DFT results

With PBEsol, we obtain for Hf₄PdCu (P4/mmm, no. 123) a density of states within about 0.2 eV of the Fermi level of 0.579 states/eV per atom, a shear modulus (Hill average) of 54.55 GPa, a Young's modulus (Hill average) of 144.7 GPa, an elastic constant C11 of 223.2 GPa, an elastic constant C12 of 72.62 GPa and an elastic constant C13 of 124.5 GPa. With r²SCAN+D4, we obtain for Sr3PN (Cm) a formation energy of -0.87 eV per atom. Calculations on PdSe (P42/mmc) (at 6 GPa) with PBEsol+DMFT yield a calculated band gap of 0.00 eV. When PdSe (P42/m) at ambient pressure is measured, the band gap is 0.2 eV (thermal gap). Calculations on Ti₂VAu (P4₂/mmc, no. 131) with optB88-vdW yield a calculated band gap of 0.00 eV.